Calculated properties

According to HSE06, BaMg2O8P2 [P-3] has a softest optical mode frequency at q = 0 (negative if unstable) of 74.64 cm⁻¹.

According to PET-MAD-S 1.6 (machine-learned potential), As3Ba [C2/m] has a mean atomic volume of 28 Å³ per atom.